Calculated properties

HSE06 predicts that oxygen vacancy with 2 incorporated chlorine atoms near the interface of amorphous SiO2 on amorphous InGaZnO4 (0.8 Å into the amorphous InGaZnO4 from interface 1) (remark: one site in one model; not checked against measurements) has a binding energy (positive if bound) relative to 2 free Cl atoms (charge +1 before and after) of 4.22 eV. HISS gives an O vacancy with added 2 Cl near the interface of amorphous Al2O3 on amorphous InGaZnO4 (0.2 Å into the amorphous InGaZnO4 from interface 1) (remark: one site in one model; a lower structure may be missing; not checked against measurements) a binding energy (positive if bound) relative to 2 free Cl atoms (charge +2 before and after) of 2.20 eV, a binding energy (positive if bound) relative to 2 free Cl atoms (Fermi level at the VBM of amorphous InGaZnO4) of 2.20 eV and a binding energy (positive if bound) relative to 2 free Cl atoms (Fermi level at mid-gap of amorphous InGaZnO4) of 2.20 eV.